DFT results

According to r2SCAN+rVV10, the band of the wag of SiH2 bonded to I and O (mixed with the bend of OH bonded to Si; one mode per cell) at the reacting site before the step O-SiH2I* + H2O → O-SiH2(OH)* + HI (earlier: SiH2I2 binds at O-H and loses I as HI) on α-cristobalite SiO2(101) with 4.9 single silanols per nm² (1.6 nm² cell) (remark: such values missed their lab check in r2SCAN+rVV10) has a harmonic frequency of 867 cm^-1.

According to r2SCAN+rVV10, a loss peak (mostly the O-H stretch of OH bonded to Si) in the infrared difference spectrum (after less before, reacting groups only, field normal to the surface, 20 cm-1 line width) of the step O-H* + SiMe3(NMe2) → O-SiMe3* + HNMe2 on Si(100)-2×1 saturated with one OH and one H per dimer (OH groups aligned on one side of the row) (1.2 nm² surface cell) (remark: the product may have lower forms) has a harmonic frequency of 3785 cm^-1.

At the PBEsol level, the band of the symmetric N-H stretch of hydrogen-bonded NH2 bonded to Hf and Si (one mode per cell) at the reacting site after the step N-H* + Hf(OMe)4 → N-Hf(OMe)3* + MeOH on β-phase Si$_{3}$N$_{4}$ (0001) surface with areal densities of 6.0 NH$_{2}$/nm² and 6.0 NH/nm² (1.5 nm² surface cell) (remark: such values missed their lab check in r2SCAN+rVV10; the product may have lower forms) shows a harmonic frequency of 3277 cm^-1.